{"compound": "wurtzite Ga0.75Sc0.25N with charge-compensating vacancies on 4.17% of cation sites and 4.17% of N sites", "system": "no applied stress, one quasirandom Ga34Sc12N46 supercell, single-domain homogeneous reversal by way of the h-BN-type structure", "method": "PBEsol", "remark": "not checked against measurements; includes an atom's hop to another site", "ferroelectric switching energy barrier [meV per formula unit]": 256.6, "ΔE between final and initial polarization states, E_final − E_initial, with dopants kept on their original sites [meV per formula unit]": 5.1}
{"compound": "Hf0.5Zr0.5O2:Ce (Pca2₁, Ce on 6.25% of cation sites)", "system": "biaxially strained (-3%) (001) film, single Hf15Zr15Ce2O64 SQS, coherent polarization reversal, O-crossing path through Pbcm (cation planes traversed)", "method": "HSE06 on r2SCAN+rVV10 geometries", "remark": "not checked against measurements", "ferroelectric switching energy barrier [meV per formula unit]": 127.0}
{"compound": "Pca21-phase Hf0.5Zr0.5O2 doped with 6.25% La and 3.12% Si (cation-site basis) and containing 1.56% compensating O vacancies (O-site basis)", "system": "σ = 0, Zr15Hf14La2SiO63 SQS (one configuration), homogeneous P reversal through P4_2/nmc", "method": "r2SCAN+rVV10", "remark": "not checked against measurements; includes an atom's hop to another site", "ferroelectric switching energy barrier [meV per formula unit]": 37.6, "ΔE between final and initial polarization states, E_final − E_initial, with dopants kept on their original sites [meV per formula unit]": -10.7, "Psp (half the switching charge along c) [μC/cm²]": 45.7}
{"compound": "polar orthorhombic (Pca21) HfO2 with Zr on 50% of the cation sites, with the dopants filling adjacent cation planes in turn, normal to the polar phase's c axis", "system": "stress-free, Hf16Zr16O64 cell, uniform polarization reversal with oxygen crossing the cation planes, through Pbcm", "method": "PBEsol", "remark": "not checked against measurements", "ferroelectric switching energy barrier [meV per formula unit]": 152.6, "ΔE between final and initial polarization states, E_final − E_initial, with dopants kept on their original sites [meV per formula unit]": 0.0, "Psp (half the switching charge along c) [μC/cm²]": 67.0}
{"compound": "polar orthorhombic Hf0.5Zr0.5O2 (space group 29) with cation-site Yb at 6.25% and compensating O vacancies on 1.56% of the O sublattice", "system": "σ = 0, Hf15Zr15Yb2O63 SQS (one configuration), homogeneous P reversal through P4_2/nmc", "method": "r2SCAN+rVV10", "remark": "not checked against measurements", "ferroelectric switching energy barrier [meV per formula unit]": 45.2, "ΔE between final and initial polarization states, E_final − E_initial, with dopants kept on their original sites [meV per formula unit]": 12.0, "Psp (half the switching charge along c) [μC/cm²]": 49.4}
{"compound": "polar orthorhombic (Pca21) Hf0.5Zr0.5O2 with Ge on 3.12% of the cation sites and uncompensated vacancies on 3.12% of the O sites", "system": "stress-free, one quasi-random Zr16Hf15GeO62 cell, uniform polarization reversal with the polar and spacer layers swapping roles", "method": "HSE06 on r2SCAN+rVV10 geometries", "remark": "not checked against measurements; may be too low, as this method's own top may lie elsewhere; another path to the same state is lower", "ferroelectric switching energy barrier [meV per formula unit]": 48.0}
{"compound": "polar orthorhombic Hf0.5Zr0.5O2 (space group 29) with cation-site Y at 6.25% and compensating O vacancies on 1.56% of the O sublattice", "system": "0 GPa, one Hf15Zr15Y2O63 quasirandom supercell, lowest of the unconstrained ferroelectric switching paths found, 32 formula units", "method": "PBEsol", "remark": "not checked against measurements", "ferroelectric switching energy barrier [meV per formula unit]": 38.3}
{"compound": "zinc- and hafnium-codoped wurtzite GaN, with 16.7% and 16.7% of cation sites occupied, respectively", "system": "no applied stress, one quasirandom Ga32Zn8Hf8N48 supercell, single-domain homogeneous reversal by way of the h-BN-type structure", "method": "r2SCAN", "remark": "not checked against measurements", "ferroelectric switching energy barrier [meV per formula unit]": 290.1, "ΔE between final and initial polarization states, E_final − E_initial, with dopants kept on their original sites [meV per formula unit]": -3.6, "Psp (half the switching charge along c) [μC/cm²]": 122.9}